| Crystal | Symmetry | System | Functional | Remark | Electron affinity [eV] |
|---|---|---|---|---|---|
| BaAs$_{3}$ | P2$_{1}$/c | (100) surface plane, slab thickness = 12.9 Å | PBEsol | - | 2.74 |
| Ra2PdO3 | Immm | (001) surface, 6.7 Å film | HSE06 | - | 1.25 |
| CaAs | P$\bar{6}$2m | (10$\bar{1}$0) surface plane, slab thickness = 4.5 Å | HSE06 | doubtful: this k-mesh is coarse for a metal | 2.41 |
| InNa$_{4}$Br$_{5}$ | I4/m | (100) surface plane, slab thickness = 19.2 Å | r2SCAN | - | 1.71 |
| BiCuO$_{3}$ | P2$_{1}$/c | (001) surface plane, slab thickness = 16.7 Å | HISS | - | 4.41 |
| NiSn$_{2}$F$_{6}$ | P$\bar{3}$ | (10$\bar{1}$0) surface plane, slab thickness = 20.3 Å | PBEsol | - | 4.53 |
| AlGa$_{4}$As$_{5}$ | Imm2 | (100) surface plane, slab thickness = 6.0 Å | PBEsol | - | 4.91 |
| MgLiBN$_{2}$ | I$\bar{4}$m2 | (100) surface plane, slab thickness = 15.1 Å | LDA | - | 2.60 |
| Hg$_{4}$MgSeTe$_{4}$ | Imm2 | (100) surface plane, slab thickness = 4.6 Å | PBEsol | - | 3.78 |
| TiZrTe$_{3}$ | P2$_{1}$/m | (010) surface plane, slab thickness = 7.6 Å | LDA | - | 4.67 |
| NaAuC2 | P4/mmm | (110) surface, 10.5 Å film | HSEsol | - | 3.79 |
| BaCaSn | - | (001) film, about 10 Å thick, with Sr for the outermost Ba | PBEsol | - | 2.43 |
| SrO$_{2}$ | - | (100) surface slab, around 10 Å in thickness | r2SCAN | - | 1.29 |
| NbRhO$_{4}$ | P2/c | (001) surface plane, slab thickness = 10.2 Å | r2SCAN | - | 5.52 |
| SrAs$_{2}$O$_{6}$ | P6$_{3}$/mcm | (10$\bar{1}$1) surface plane, slab thickness = 7.9 Å | HSE06 | - | 3.17 |
| K$_{4}$RbF$_{5}$ | C2/m | (010) surface plane, slab thickness = 7.6 Å | PBEsol | - | 0.83 |